Simulation summary

We ran DFT-HSE06 on a Zn atom (bonded to 3 O at 1.90 to 1.95 Å; 3.5 Å into the amorphous InGaZnO4 from the interface) in a stack of amorphous SiO2 film on amorphous InGaZnO4 (remark: one small model of the interface) and found that its intrinsic-atomic-orbital (IAO) charge of Zn (ground state) is 1.51 e.
We ran DFT-HSE06 on a Zn atom (bonded to 3 O at 1.94 to 2.00 Å and 1 In at 2.75 Å; 2.1 Å from the defect's centre; 1.5 Å into the amorphous In3GaZn2O8 from the interface) at an O vacancy with added 2 H (charge +2; 2.0 Å into the amorphous In3GaZn2O8 from the interface) in a stack of amorphous Al2O3 on amorphous In3GaZn2O8 (remark: one small model of the interface; includes a wider rearrangement of the stack; the passivant doesn't stay bonded at the defect) and found that its intrinsic-atomic-orbital (IAO) charge of Zn (ground state) is 1.45 e.
When a Zn atom (bonded to 3 O at 2.04 to 2.18 Å and 1 Ga at 2.41 Å; 3.4 Å from the defect's centre; 1.8 Å into the amorphous InGaZnO4 from the interface) at C on O's site with added H (charge +3; 0.3 Å into the amorphous InGaZnO4 from the interface) in a stack of amorphous Al2O3 film on amorphous InGaZnO4 is calculated with DFT-HSE06 (remark: one small model of the interface; includes a wider rearrangement of the stack; atoms move off their sites; a lower structure may be missing), the intrinsic-atomic-orbital (IAO) charge of Zn (ground state) is 1.34 e.
We ran DFT-HSE06 on a Zn atom (bonded to 5 O at 1.96 to 2.17 Å; 4.5 Å into the amorphous InGaZnO4 from the interface) in a stack of amorphous HfO2 film on amorphous InGaZnO4 (remark: one small model of the interface) and found that its intrinsic-atomic-orbital (IAO) charge of Zn (ground state) is 1.54 e.
When a Zn atom (bonded to 1 H at 1.68 Å and 3 O at 1.92 to 2.06 Å; bonded to the added H; 0.3 Å into the amorphous InGa3Zn2O8 from the interface) at an O vacancy with added 2 H (charge +2; 0.9 Å into the amorphous InGa3Zn2O8 from the interface) in a stack of amorphous Al2O3 film on amorphous InGa3Zn2O8 is calculated with DFT-HSE06 (remark: one small model of the interface; includes a wider rearrangement of the stack), the intrinsic-atomic-orbital (IAO) charge of Zn (ground state) is 1.53 e.
When a Zn atom (bonded to 5 O at 1.97 to 2.30 Å; 6.1 Å into the amorphous InGaZn4O7 from the interface) in a stack of amorphous HfO2 film on amorphous InGaZn4O7 is calculated with DFT-HSE06 (remark: one small model of the interface), the intrinsic-atomic-orbital (IAO) charge of Zn (ground state) is 1.50 e.
We ran DFT-HSE06 on a Zn atom (bonded to 4 O at 1.91 to 2.05 Å; 2.4 Å into the amorphous In3GaZn2O8 from the interface) in a stack of amorphous HfO2 film on amorphous In3GaZn2O8 (remark: one small model of the interface) and found that its intrinsic-atomic-orbital (IAO) charge of Zn (ground state) is 1.53 e.
We ran DFT-HSE06 on a Zn atom (bonded to 1 H at 1.80 Å and 3 O at 1.90 to 2.15 Å; bonded to the added H; 0.1 Å into the amorphous InGaZn4O7 from the interface) at an O vacancy with added 2 H (charge +2; 0.1 Å into the amorphous Al2O3 from the interface) in a stack of amorphous Al2O3 film on amorphous InGaZn4O7 (remark: one small model of the interface; includes a wider rearrangement of the stack; atoms move off their sites) and found that its intrinsic-atomic-orbital (IAO) charge of Zn (ground state) is 1.49 e.
We ran DFT-HSE06 on a Zn atom (bonded to 4 O at 1.88 to 2.13 Å; 2.2 Å from the defect's centre; 4.3 Å into the amorphous InGa3Zn2O8 from the interface) at an O vacancy (charge +2; 2.5 Å into the amorphous InGa3Zn2O8 from the interface) in a stack of amorphous HfO2 film on amorphous InGa3Zn2O8 (remark: one small model of the interface; includes a wider rearrangement of the stack) and found that its intrinsic-atomic-orbital (IAO) charge of Zn (ground state) is 1.50 e.